Calculated properties

| formula | space group | method | remark | formation energy [eV per atom] |
|---|---|---|---|---|
| Fe3Co5Pt | Imm2 | DFT-PBEsol | - | 0.01 |
| RhNiSi2 (rhodium nickel silicide) | P4mm | DFT (LDA) | doubtful: it includes the strain energy of another functional's geometry | -0.66 |